First-principles data

| Formula | Symmetry | Case | Functional | Remark | Result |
|---|---|---|---|---|---|
| Nb3Au2 | I4/mmm | neutral gold-site vacancy, Au-rich | r2SCAN | - | formation energy before relaxation 1.99 eV; change in total magnetization 0.0 μB |
| magnesium orthotitanate | P4122 | neutral oxygen-site vacancy, 8d (0.26, 0.48, 0.98), O-rich chemical potentials | r2SCAN | - | formation energy before relaxation 6.64 eV; change in total magnetization 0.0 μB |
| Sr3Sc(BO3)3 | R-3 | neutral Sr vacancy, Sr-rich | r2SCAN | - | formation energy before relaxation 10.87 eV; change in total magnetization 2 μB |
| Y2Au2Pb | P42/mnm | neutral lead-site vacancy, Pb-rich | r2SCAN | ends as Au on Pb's site beside a vacancy of Au | formation energy before relaxation 1.99 eV |
| ZnMoTeO6 | P21212 | neutral Te vacancy, Te-rich | r2SCAN+rVV10 | - | formation energy before relaxation 10.39 eV; change in total magnetization 2 μB |
| scheelite calcium tungstate | - | neutral oxygen-site vacancy, O-rich | r2SCAN | - | formation energy before relaxation 5.93 eV; change in total magnetization 0.0 μB |
| C14H12InN5O8 | Aea2 | neutral H vacancy, site 8b at 0.04 0.06 0.65, H-rich | r2SCAN+rVV10 | - | formation energy before relaxation 2.81 eV; change in total magnetization 1 μB |
| α-copper niobate | - | neutral copper-site vacancy, Cu-rich | r2SCAN | - | formation energy before relaxation 4.72 eV |